First-principles data

formula; symmetry; case; method; remark; result
Na3Ba2SrAsSb2; Amm2; -; WC; doubtful: it includes the strain energy of another functional's geometry; energy of mixing from Na3Ba3AsSb2 and Na3Sr3AsSb2 in the P-62m structure 1.198 meV/atom
VO2; I4/m; (100) surface, 5.0 Å film; HSE06; -; magnetic moment 0.33 μB per atom
Ti5Ta5Si6; Amm2; V_Ti× center (8-fold site), 32-atom cell, from the pure elements; HSE06; doubtful: it includes the strain energy of another functional's geometry; formation energy 2.86 eV
InS; R-3m; two-dimensional crystal, 4 layers; LDA; -; electron affinity 5.18 eV
W2TiMoTe8; P-6m2; O_i× center, 36-atom cell, from the pure elements; rVV10; -; formation energy -1.50 eV
Sb6Se2Te7; Cm; two-dimensional crystal, 2 layers; SevenNet-0+D3(BJ) (machine-learned potential); -; cleavage energy 0.43 J/m²
Rb2ReBr6; Fm-3m; V_Re× center, 36-atom cell; r²SCAN+rVV10; "not the ground state; doubtful: the moment doesn't fit the electron count, so bands are partly filled on this k-mesh"; "calculated widest gap near the Fermi level 1.440 eV; calculated gap between filled and empty levels 0.000 eV"
AuAg12Sn3; Amm2; V_Ag× center (site 4 of 7), 32-atom cell; r²SCAN; -; "mean outward shift of the defect site's first shell of neighbours -0.040 Å; largest shift of a host atom 0.107 Å"
AgHg2AlSe4(100) slab; I-42m; 15.0 Å film; r²SCAN+SOC; doubtful: it includes the strain energy of another functional's geometry; surface energy 0.32 J/m²
Ta3NbSn2O12; P1; -; r²SCAN+D3(BJ); -; "hole mass (harmonic mean over directions) 1.094 m_e; energy of mixing from Ta2SnO6 and Nb2SnO6 in the C2/c structure 0.054 meV/atom"
Sn3S4Se2; P3m1; -; LDA; -; formation energy -0.44 eV per atom
MgSc2Fe; P4/mmm; (110) surface, 11.0 Å film; HSE06; doubtful: it includes the strain energy of another functional's geometry; surface energy 1.73 J/m²